First-principles data

Crystal, Case, Theory, Remark, Result
the reaction AlI3* → AlI2* + I* on Mo(111), -, rev-vdW-DF2, it probably has a faster way to split, "d(Al–I) at the transition state for the bond being cleaved 3.67 angstrom; ν_imag of the transition state (magnitude, slab frozen) 30 cm-1; net Bader charge of the adsorbate at the transition state -0.49 e; ZPE correction to Ea,fwd 0.00 eV"
the reaction AlCl3I* → AlCl3* + I* on Al-terminated Al3Ta(110), -, rev-vdW-DF2, -, "d(Al–I) at the transition state for the bond being cleaved 2.73 angstrom; ν_imag of the transition state (magnitude, slab frozen) 74 cm-1; net Bader charge of the adsorbate at the transition state -1.14 e; ZPE correction to Ea,fwd -0.02 eV"
reaction AlI* → Al* + I* on Al/Ni-terminated NiAl(110) precovered with 3.2 I per nm², supercell area of 0.94 nm², rev-vdW-DF2, "the barrier may be too high, as the path starts above the reactants' lowest state; an earlier saddle may be higher", "d(Al–I) at the transition state for the bond being cleaved 4.15 angstrom; ν_imag of the transition state (magnitude, slab frozen) 35 cm-1; net Bader charge of the adsorbate at the transition state 0.19 e; ZPE correction to Ea,fwd -0.03 eV"
the reaction AlI* → Al* + I* on Al/Rh-terminated RhAl(110), -, rev-vdW-DF2, -, "d(Al–I) at the transition state for the bond being cleaved 2.74 angstrom; ν_imag of the transition state (magnitude, slab frozen) 35 cm-1; net Bader charge of the adsorbate at the transition state 0.71 e; ZPE correction to Ea,fwd -0.01 eV"
AlClI3(a) → AlClI2(a) + I(a) on IrAl(110)-Al/Ir, -, rev-vdW-DF2, the saddle has no imaginary mode on a rigid slab; further bonds break past the saddle, "d(Al–I) at the transition state for the bond being cleaved 3.39 angstrom; net Bader charge of the adsorbate at the transition state 0.18 e; ZPE correction to Ea,fwd 0.00 eV"
the reaction Al(dmap)I* → Al(dmap)* + I* on Al-terminated θ-CuAl2(001), dmap: 1-dimethylamino-2-propoxide, rev-vdW-DF2, -, "d(Al–I) at the transition state for the bond being cleaved 3.93 angstrom; ν_imag of the transition state (magnitude, slab frozen) 21 cm-1; net Bader charge of the adsorbate at the transition state -0.61 e; ZPE correction to Ea,fwd -0.01 eV"